Computed values

Q: What does HSE06 on r2SCAN geometries give for the intrinsic SF on (111) in cubic InAs (F-43m) (under 2% tensile biaxial strain in the plane) (remark: the cell has little or no gap)?
A: The electron potential-energy step across the fault, towards the cation face is 0.040 eV.

Q: What does r2SCAN-D4/SMD//B3LYP-D4 give for the aqueous cleavage of the Ge-Sn bond of Ge(OH)3-SnH3 (a cluster model of GeSn) by HF2⁻ (3 further explicit waters, etchant at 1 mol/L, associative path) (remark: this method missed its lab check)?
A: The Gibbs free energy of the reactant complex relative to the separated reactants at 25 °C is 12.4 kJ/mol, the G_rel of the 1st TS (forming Ge–F bond, 25 °C, zero at separated reactants) is 36.6 kJ/mol, the free energy of intermediate 1 (adduct) at 25 °C with respect to the separated reactants is 29.9 kJ/mol, the Gibbs free energy change ΔG on going from the separated reactants to the second TS (Ge–Sn scission) at 25 °C is 94.9 kJ/mol, the Gibbs free energy of the second intermediate (bond cleaved, new group on the central atom) relative to the separated reactants at 25 °C is 78.9 kJ/mol and the ΔG‡ of TS3 for Ge–F formation with H transfer at 25 °C, measured from the separated reactants is 91.2 kJ/mol.

Task: estimate the HSE06 on r2SCAN geometries result for an O atom (bonded to 2 In and 2 Zn at 1.94 to 2.21 Å) in In-Zn-O in the amorphous phase (In:Zn at. ratio 1:3) (defect-free, quenched sample 4) (remark: such values missed their lab check; a learned potential made the glass).
Answer: ¹⁷O C_Q -1.00 MHz

Task: estimate the ωB97M-V//PBE0-D3(BJ) result for the gas-phase reaction [BeI2]2 → 2 BeI2 (remark: not checked against measurements).
Answer: enthalpy change of dissociation at 298 K 91.9 kJ/mol, reaction free energy at 298 K and 1 bar 48 kJ/mol, reaction free energy at 500 K and 1 bar 14 kJ/mol and reaction free energy at 700 K and 1 bar -19 kJ/mol

Q: What does r2SCAN on r2SCAN+rVV10 geometries give for one triplet O2 molecule in fluorosilicate glass (SiOF) with 7% F (modelled as Si36F8O68) (at one cell's lowest site, centred 3.02 Å from the nearest atom of the undisturbed glass, closest contact O to F 3.02 Å) (remark: not checked against measurements; the glass is a bond-switching model; the search can miss sites where the gas takes an electron or reacts)?
A: The gas insertion energy E_ins (w.r.t. the free gas, negative for binding) is -0.10 eV.

Task: estimate the HSE06 result for cubic CaPb3 (Pm-3m) (r2SCAN structure) (remark: the lattice has imaginary phonons at 295 K in one or more functionals).
Answer: ballistic conductance per unit area across the (001) plane 0.309 ×10¹⁵ S/m², ballistic conductance per unit area across the (110) plane 0.334 ×10¹⁵ S/m² and ballistic conductance per unit area across the (111) plane 0.339 ×10¹⁵ S/m²

Q: What does HSE06 (partly with r2SCAN force constants) + T-matrix and Boltzmann transport give for Ga on the In site in zinc-blende InP (F-43m) (neutral) (remark: the same calculation in r2SCAN missed its lab check)?
A: The number density of defects degrading the 300 K lattice thermal conductivity by 10% is 1.4e+19 cm⁻³ and the number density of defects degrading the 300 K lattice thermal conductivity by 50% is 2.1e+20 cm⁻³.

Task: estimate the ωB97M-V//ωB97X-D3(BJ) result for the gas-phase dissociative electron attachment e⁻ + InMeI → InMe + I⁻ (remark: not checked against measurements).
Answer: reaction threshold energy from thermochemistry at 0 K -1.34 eV

Q: What does r2SCAN molecular dynamics give for the recoil ejection of CuCl from the surface of pristine Cu(110) after an uptake of 1.4 Cl atoms nm⁻² (kick along the outward normal to the group CuCl as a whole with ligands that it shared with its neighbours, which has 7 Cu-Cu and 1 Cl-Cu bonds to the surface and whose Cu lies 1.83 Å below the highest atom, 0.72 nm² cell at 0 K, one trajectory after a recoil of 4.452 eV)?
A: The strongest force attracting the CuCl species back towards the surface is 2.03 eV/Å, the increase in CuCl height at maximum force F_max is 0.920 Å, the polar ejection angle θ of CuCl at the moment of escape is 1 °, the lateral KE of the ejected CuCl as it comes clear is 0.00 eV, the kinetic part of the CuCl rovibrational energy at escape is 0.06 eV and the substrate kinetic energy as CuCl escapes from the surface is 0.15 eV.

Q: What does PW6B95-D3(BJ)//ωB97X-D3(BJ) give for the product complex of the gas-phase reaction Hf(CH3)2Cp2 + SiF(OSiH3)3 → Hf(CH3)Cp2F + Si(CH3)(OSiH3)3 (singlet; second reactant: a molecular model of a fluoride; surface modeled: silica) (remark: not checked against measurements)?
A: The enthalpy relative to the separated reactants at 298 K is -115.4 kJ/mol.

Task: estimate the transition-state theory on optB88-vdW//r2SCAN+rVV10 result for tetrakis(dimethylamido)hafnium adsorbed on a full inhibitor layer of (dimethylamino)trimethylsilane (bound by SiMe3(NMe2) → SiC5H14N* + ½ H2; 2.0 per nm²), less one molecule per cell, on clean Mo(110) (1.54 nm² cell) (remark: not checked against measurements; with estimated vibrations).
Answer: Arrhenius parameter Ea of molecular desorption at 250 °C 2.28 eV, log10 k_des (k_des in s⁻¹) for desorption of the intact molecule at 150 °C -4.1, log10 k_des (k_des in s⁻¹) for desorption of the intact molecule at 250 °C 1.1 and log10 k_des (k_des in s⁻¹) for desorption of the intact molecule at 350 °C 4.6

Q: What does r2SCAN+rVV10//PBE0-D3(BJ) give for the gas-phase reaction Ir(acac)(cod) → Ir(acac) + cod (acac: acetylacetonate, cod: 1,5-cyclooctadiene) (remark: not checked against measurements)?
A: The reaction enthalpy at 298 K is 501.6 kJ/mol.

Q: What does optB88-vdW//rev-vdW-DF2 give for the reaction Ru(C6H6)(tmm)(g) + 4 CH3CH2OH(g) → Ru(s) + 4 CH3CHO(g) + 5 C2H4(g) (tmm: trimethylenemethane) (remark: this method missed its lab check, putting depositions too far uphill)?
A: The reaction energy from total electronic energies is 2.73 eV, the reaction free energy at 200 °C with each gas at 1 bar is -1.23 eV, the reaction free energy at 300 °C with each gas at 1 bar is -1.94 eV and the reaction free energy at 400 °C with each gas at 1 bar is -2.64 eV.

Q: What does PBE0-D3(BJ)//ωB97X-D3(BJ) give for the reaction CoFCl(g) + e⁻ → CoF⁺(g) + Cl⁻(g) + e⁻ (remark: not checked against measurements)?
A: The reaction threshold energy from thermochemistry at 0 K is 9.48 eV.

Q: What does r2SCAN+rVV10 give for a full inhibitor layer of ethanethiol (bound by EtSH + OH* → C2H5S* + H2O) on amorphous HfO2 surface bearing 6.7 OH groups per nm² (1.19 nm² cell, 3.3 molecules per nm²) (remark: one patch of a glass that a learned potential made)?
A: The mean d_S-Hf at the adsorbate-surface interface is 2.65 Å, the mean Q_Bader of a molecule's largest adsorbed fragment is -0.59 e and the change in the surface-normal dipole moment per cell compared with the uninhibited surface, positive if its positive end is on the vacuum side is -0.22 e Å.

Task: estimate the r2SCAN+rVV10 result for the reaction BH3(g) → BH2* + H* (dissociative adsorption; BH2 goes to the Ge atom and H to the Si atom) at neighbouring atoms of two dimers in one row (bare Si and bare Ge) on bare Si(001)-2×1 surface (2.36 nm² cell) (remark: the saddle covers only a later part of the step).
Answer: zero-point vibrational energy (ZPVE) correction to the barrier height, measured from the adsorbed state -0.07 eV and zero-point energy correction to the transition-state energy relative to the separated reactants 0.03 eV

Task: estimate the CCSD(T)//ωB97X-D3(BJ) result for the gas-phase ion-pair formation e⁻ + dmp → CH2NMe2⁻ + C2H4⁺ + e⁻ (parent molecule: 3-dimethylaminopropyl radical) (remark: not checked against measurements).
Answer: reaction threshold energy from thermochemistry at 0 K 11.29 eV

Task: estimate the LDA result for monoclinic Hf0.5Zr0.5O2 of space group P21/c doped with Al (12.5% of cation sites) and Ge (6.25% of cation sites), compensated by vacancies on 3.12% of O sites (stress-free, one quasi-random Hf13Zr13Al4Ge2O62 cell).
Answer: tr(ε^S)/3 (static, relative) 18.9, minimum principal value of the static relative permittivity tensor at fixed strain 16.4, intermediate principal low-frequency dielectric constant at constant strain, ionic plus electronic 19.1 and highest principal static relative permittivity at constant strain 21.1

Q: What does r2SCAN+rVV10 give for a single Ti adatom on 4H-SiC(0001), with one H on each top Si atom (including any reaction with the surface) (remark: this method missed its lab check; it reacts with the surface, and a lower structure may well be missing)?
A: The −E_ads, relative to the free atom (positive for stable adsorption) is 1.30 eV.

Task: estimate the PBEsol + a Boltzmann size-effect model result for tetragonal MgAl2 (I41/amd) (averaged over orientations, single crystal with fully diffuse surfaces) (remark: not checked against measurements; its bulk resistivity comes from a calculation that missed its lab check).
Answer: ρ_film (5 nm, 295 K) 12.6 micro-ohm cm, ρ_film (10 nm, 295 K) 9.31 micro-ohm cm, ρ_film (20 nm, 295 K) 7.48 micro-ohm cm and ρ_film (50 nm, 295 K) 6.36 micro-ohm cm

Task: estimate the ωB97M-V/SMD//B3LYP-D4 result for the aqueous cleavage of the Sn-O bond of Sn(CH3)(OH)2-OSn(OH)2CH3 (a cluster model of a tin-oxo resist) by H2PO4⁻ (3 further explicit waters, etchant at 1 mol/L, a path on which the metal first binds the new group) (remark: this method missed its lab check; includes the metal's uptake of water; the metal may hold too few waters; forms with a further bridge, which can be much lower, were left out).
Answer: Eel(reactant complex) − Eel(separated reactants) -85.0 kJ/mol, relative electronic energy of IM1 with the bond uncleaved and a new non-water group on the metal center (separated reactants as zero) -120.3 kJ/mol, Eel(TS2, H transfer) − Eel(separated reactants) -101.2 kJ/mol, ΔEel of INT2 vs. separated reactants (scissile bond intact, new non-aqua ligand on the metal) -106.0 kJ/mol, E_elec(TS3, Sn–O cleavage) − ΣE_elec(isolated reactants) -76.0 kJ/mol and electronic energy ΔE of the product complex referenced to the free reactants -80.2 kJ/mol

Q: What does r2SCAN+rVV10 give for interstitial Si in α-GeSe (Pnma) (remark: this charge state isn't settled)?
A: The nearest-neighbour Si–Se distance, charge state +4 is 2.28 Å, the nearest-neighbour Si–Se distance, charge state +2 is 2.28 Å and the nearest-neighbour Si–Se distance, charge state 0 is 2.27 Å.

Task: estimate the PBEsol result for a periodic (100) heterostructure of rutile-structured TiO2 and SiO2 (3 and 3 cation planes in turn, stress-free, space group P2/m, the ideal rutile cell's axes) (remark: the same calculation in PBEsol on the r2SCAN+rVV10 structure missed its lab check).
Answer: clamped-ion permittivity ε∞,a 5.07, optical dielectric constant along the b axis 5.27 and high-frequency relative permittivity parallel to the c axis 6.56

Q: What does PBE0-D3(BJ)/SMD//B3LYP-D4 with no outer waters and a literature proton hydration energy give for the reaction [InCl2(H2O)4]⁺(aq) ⇌ [InCl2(OH)(H2O)3](aq) + H⁺(aq) (remark: the same calculation in ωB97M-V/SMD missed its lab check; the method's mean absolute error on like measurements is 4.1 log units)?
A: The acidity constant pK_a at 25 °C is 5.8.

Q: What does PBEsol on r2SCAN+rVV10 geometries give for a substrate-free Hf0.5Zr0.5O2 film with a thickness of 2 cation layers, cut parallel to the (001) plane of the polar Pca21 crystal (polar axis c, Hf and Zr in alternate planes, 1×2 cell, with 1 × (O²⁻ added on the positive face and O²⁻ taken off on the negative face) per 53 Å² cell, faces named by its polarization as cut) (remark: not checked against measurements)?
A: The E_rel of the parent crystal (reference: bulk monoclinic P21/c) is 55.8 meV per cation.

Task: estimate the r2SCAN result for an H atom (neighbours Ga at 1.78 Å (which has 2 O), Zn at 1.80 Å (3 O), In at 2.23 Å (5 O); nearest O at 2.67 and 2.79 Å) at an O vacancy holding one H (charge 0; as H on metal; the missing O was bonded to 1 In, 1 Ga and 1 Zn; nearest metals Zn at 2.0 Å, Ga at 2.2 Å, In at 2.2 Å, Ga at 3.0 Å and Zn at 3.5 Å) in amorphous 2:1:1 indium-gallium-zinc oxide (remark: a learned potential made the glass; the structure isn't a minimum in HSE06; it may ionize in a larger cell; this form is never the stable one in HSE06).
Answer: site-projected s spin magnetisation (PAW sphere) 0.023 electrons

Task: estimate the r2SCAN-D4//ωB97X-D3(BJ) result for gas-phase negative ion formation via e⁻ + GeH(NH2) → Ge(NH2) + H⁻ (remark: not checked against measurements).
Answer: reaction threshold energy from thermochemistry at 0 K 2.18 eV

Q: What does r2SCAN give for HfO2 with the monoclinic P21/c structure, Sm acceptors on 12.5% of the cation sublattice, O-site vacancies (3.12%) providing charge compensation (stress-free, one quasi-random Hf28Sm4O62 cell)?
A: The tr(ε^S)/3 (static, relative) is 18.0, the minimum principal value of the static relative permittivity tensor at fixed strain is 15.5, the intermediate principal low-frequency dielectric constant at constant strain, ionic plus electronic is 18.5 and the highest principal static relative permittivity at constant strain is 20.0.

Task: estimate the optB88-vdW//PBE0-D3(BJ) result for the gas-phase reaction cyclo[C(CH2CH3)CH2CH2CH2CH] → cyclo[C(CH2)CH2CH2CH2CH] + CH3.
Answer: reaction enthalpy at 298 K 292.5 kJ/mol

Q: What does PBEsol on r2SCAN geometries give for Ru diffusion via vacancies in tetragonal MoSi2 (I4/mmm) (on Mo's site, paired with a vacancy of Mo) (remark: the same calculation in r2SCAN missed its lab check; may not be converged with the cell's size; an upper bound)?
A: The activation energy of diffusion at a fixed vacancy concentration is 6.00 eV.

Q: What does PBEsol give for a substitutional Cr dopant in diamond cubic Si (Fd-3m) (neutral, 2 unpaired electrons) (remark: from a small supercell, whose images affect the defect strongly)?
A: The on-site IFC of Cr (isotropic) is 11.1 eV/Å².

Q: What does r2SCAN+rVV10 with PBEsol's Born charges and ε∞ give for Al-doped anatase TiO2 with 4 Al substituting for Ti and 2 oxygen vacancies per 12 formula units (lowest arrangement found, stress-free, space group C2/c, the ideal anatase cell's axes a ≤ b, single domain at 0 K and fixed strain) (remark: this method missed its lab check)?
A: The effective dielectric constant along the b axis over a ±1 MV/cm field range is 16.9, the induced polarization ΔP along b at E = 1 MV/cm is 1.40 μC/cm² and the stored energy density at 1 MV/cm along the b axis is 0.71 J/cm³.